Q: What does DFT (PBEsol) give for the band of the antisymmetric C-H stretch of CH3 bonded to N (the lower in wavenumber of 2 such; 6 modes per cell) at the reacting site after the step O-H* + HfCp(NMe2)3 → O-Hf(NMe2)3* + CpH on low-cristobalite SiO₂(101) (single-silanol coverage: 4.9 nm⁻²) (lateral cell size 1.6 nm²) (remark: the product may have lower forms)?
A: The mean length of the stretching bonds is 1.111 Å.

Q: What does rev-vdW-DF2 give for the band of the C-H stretch of CH3 bonded to Al and Hf (the lower in wavenumber of 2 such; one mode per cell) at the reacting site after the step O-H* + AlMe3 → O-AlMe2* + CH4 on hydroxylated m-HfO₂(1̄11) surface (OH coverage: 2.3 nm⁻² terminal, 2.3 nm⁻² bridging) (lateral cell size 1.3 nm²) (remark: the product may have lower forms)?
A: The mean length of the stretching bonds is 1.113 Å.

Q: What does rev-vdW-DF2 give for the band of the C-C stretch of CH bonded to two C and Hf (mixed with the bend of CH bonded to two C and Hf; C-C stretch of CH3 bonded to C; the highest in wavenumber of 3 such; one mode per cell) at the reacting site after the step N-H* + Hf(MeCp)2Me(OMe) → N-Hf(MeCp)2(OMe)* + CH4 on β-Si3N4(0001) with 6.0 NH2 and 6.0 NH per nm² (1.5 nm² cell) (remark: the product may have lower forms)?
A: The mean length of the stretching bonds is 1.420 Å.

Task: estimate the r²SCAN+rVV10 result for the band of the Si-O stretch of OH bonded to Si (mixed with the motion of the slab's own bonds; bend of OH bonded to Si; one mode per cell) at the reacting site after the step H2O(g) → OH* + H* (at the two atoms of one dimer (bare Si and bare Ge)) on pristine Si(001)(2×1) (lateral cell size 2.4 nm²) (remark: the product may have lower forms).
Answer: mean length of the stretching bonds 1.654 Å, Cartesian force constant between the bond's two atoms (along the bond) 25.0 eV/Å² and share of the named motion in the band 57 %

Q: What does r²SCAN+rVV10 give for the band of the Al-O stretch of OH bonded to Al and In (2 modes per cell) at the reacting site before the step O-H* + O-AlMe2* → (O)2AlMe* + CH4 (earlier: AlMe3 monomer binds at O-H and loses Me as CH4) on amorphous InGaZnO₄ surface model (OH coverage = 6.9 nm⁻²) (lateral cell size 1.2 nm²) (remark: one small patch, and a learned potential made the glass)?
A: The mean length of the stretching bonds is 1.857 Å.

Q: What does rev-vdW-DF2 give for the band of the O-H stretch of OH bonded to Al (the higher in wavenumber of 2 such; one mode per cell) at the reacting site before the step O-H* + HfCl4 → O-HfCl3* + HCl on amorphous Al₂O₃ surface model (OH coverage = 7.2 nm⁻²) (lateral cell size 1.1 nm²) (remark: one small patch, and a learned potential made the glass; other bonds also changed, which the equation doesn't show)?
A: The mean length of the stretching bonds is 0.966 Å.